DFT results

When HfW₃C₂ in No. 194 ((0001) biaxial strain, ε_∥ = +2%, ε_⊥ = 0) is calculated with WC, the calculated band gap is 0.00 eV.